First-principles data

ωB97M-V/SMD//B3LYP-D4 run on the aqueous cleavage of the Ge-Ge bond of Ge(GeH3)(OH)2-GeH3 (a cluster model of germanium) by water, 3 further explicit waters, in pure water, associative path (remark: this method missed its lab check; ωB97M-V's barriers for Ge and SiGe are far above those from measured etch rates) finished: overall free-energy barrier ΔG‡ (25 °C, largest climb from the reactants or any earlier minimum) = 135.7 kJ/mol, log10(k_Eyring/s⁻¹) per bond at 25 °C in pure water = -11.0
PBE0-D3(BJ)/SMD//B3LYP-D4 run on Nb–O bond cleavage in NbO(OH)₂-ONbO(OH)₂ (a cluster model of Nb₂O₅) by HF in aqueous solution, 1 M etchant, 3 extra explicit solvent waters, competing path to the lowest found, bond from metal to incoming group forms first (remark: this method missed its lab check; rough, as a constrained structure stands in for a saddle; the metal has fewer neighbors than in many solids, so may react far more easily than its film; the metal may hold too few waters; ωB97M-V's barriers on metals are below measured ones; forms with a further bridge, which can be much lower, were left out) finished: overall free-energy barrier ΔG‡ (25 °C, largest climb from the reactants or any earlier minimum) = 65.1 kJ/mol
ωB97M-V/C-PCM//B3LYP-D4 run on Si-N bond-breaking reaction in wet etching of silicon nitride by aqueous F⁻ (cluster model Si(OH)₃-NHSiH₃), 1 further explicit water, etchant at 1 mol/L, associative path (remark: this method missed its lab check; with so few waters the separated reactants lie too high, so the etchant seems too reactive; ωB97M-V's Si-N barriers are far below those from measured etch rates) finished: overall free-energy barrier ΔG‡ (25 °C, largest climb from the reactants or any earlier minimum) = 58.2 kJ/mol, lg(k/s⁻¹) per bond from Eyring theory at 25 °C and c(etchant) = 1 mol/L = 2.6
r2SCAN-D4/SMD//B3LYP-D4 run on Si-O bond breaking (Ga silicate cluster: Si(OH)₃-OGa(OH)₂(H₂O), etchant: H₃PO₄, solvent: water), microsolvated by 3 extra waters, 1 mol/L etchant, associative route, not the most favorable path found (remark: this method missed its lab check; the metal has fewer neighbors than in many solids, so may react far more easily than its film; the metal may hold too few waters; forms with a further bridge, which can be much lower, were left out) finished: overall free-energy barrier ΔG‡ (25 °C, largest climb from the reactants or any earlier minimum) = 55.2 kJ/mol
ωB97M-V/C-PCM//B3LYP-D4 run on Si-O bond breaking by acid hydrolysis (H₃O⁺, aqueous) in the Si(OH)₃-OSiH₃ cluster model of SiO₂, associative pathway, 3 additional explicit waters, etchant concentration 1 mol/L (remark: this method missed its lab check; probably too high, as the hydronium must stay beside the bond) finished: overall free-energy barrier ΔG‡ (25 °C, largest climb from the reactants or any earlier minimum) = 84.5 kJ/mol, lg(k/s⁻¹) per bond from Eyring theory at 25 °C and c(etchant) = 1 mol/L = -2.0
r2SCAN-D4/SMD//B3LYP-D4 run on the aqueous cleavage of the Si-O bond of Si(OSiH3)2(OCH3)-OSiH3 (a cluster model of SiO2) by water, 3 further explicit waters, in pure water, associative path (remark: this method missed its lab check) finished: overall free-energy barrier ΔG‡ (25 °C, largest climb from the reactants or any earlier minimum) = 72.7 kJ/mol, log10(k_Eyring/s⁻¹) per bond at 25 °C in pure water = 0.1
ωB97M-V/C-PCM//B3LYP-D4 run on SiH₃–GeH₃ + H2O (aqueous Si–Ge cleavage, SiGe cluster model), neat H₂O, 3 added explicit H₂O, associative route other than the lowest-lying one located (remark: this method missed its lab check; rough, as a constrained structure stands in for a saddle; ωB97M-V's barriers for Ge and SiGe are far above those from measured etch rates) finished: overall free-energy barrier ΔG‡ (25 °C, largest climb from the reactants or any earlier minimum) = 134.2 kJ/mol
ωB97M-V/SMD//B3LYP-D4 run on aqueous silicon oxynitride etch step in which water breaks the Si-O bond of the model cluster Si(NH₂)₃-OSiH₃ with the help of H₃PO₄, microsolvated by 3 extra waters, 1 mol/L etchant, associative route, not the most favorable path found (remark: this method missed its lab check) finished: overall free-energy barrier ΔG‡ (25 °C, largest climb from the reactants or any earlier minimum) = 100.2 kJ/mol
ωB97M-V/SMD//B3LYP-D4 run on Si(OH)₃–OSiF₃ + H2O (aqueous Si–O cleavage, SiO₂ cluster model), neat H₂O, 3 added explicit H₂O, associative route other than the lowest-lying one located (remark: this method missed its lab check) finished: overall free-energy barrier ΔG‡ (25 °C, largest climb from the reactants or any earlier minimum) = 82.2 kJ/mol
ωB97M-V/SMD//B3LYP-D4 run on B–O scission by H₃PO₄(aq) + H₃O⁺(aq) in borosilicate glass modeled as the B(OH)₂–OSi(OH)₃ cluster, associative route in 1 M pre-associated etchant with 3 extra explicit solvent waters (remark: this method missed its lab check) finished: overall free-energy barrier ΔG‡ (25 °C, largest climb from the reactants or any earlier minimum) = 54.9 kJ/mol, log10 of the pseudo-first-order Eyring rate constant per bond in s⁻¹ at 25 °C and 1 mol/L preassociated etchant = 3.2
LC-ωPBE-D3(BJ)/SMD//B3LYP-D4 run on aqueous Si–N hydrolysis of the Si(OH)₃-NH₂ cluster model of SiN_x with water as the attacking species, +2 explicit H2O, pure H2O, associative (remark: this method missed its lab check; ωB97M-V's Si-N barriers are far below those from measured etch rates) finished: overall free-energy barrier ΔG‡ (25 °C, largest climb from the reactants or any earlier minimum) = 54.8 kJ/mol, log10(k_Eyring/s⁻¹) per bond at 25 °C in pure water = 3.2
DLPNO-CCSD(T)/CBS//B3LYP-D4 plus ωB97M-V/SMD solvation run on Ge–H bond scission by HF(aq) in the Ge(SiH₃)(OH)₂–H cluster model of SiGe, 3 additional explicit water molecules, 1 M etchant, direct pathway without adduct formation (remark: this method missed its lab check; a lower path may exist; ωB97M-V's barriers for Ge and SiGe are far above those from measured etch rates) finished: overall free-energy barrier ΔG‡ (25 °C, largest climb from the reactants or any earlier minimum) = 132.7 kJ/mol, lg(k/s⁻¹) per bond from Eyring theory at 25 °C and c(etchant) = 1 mol/L = -10.4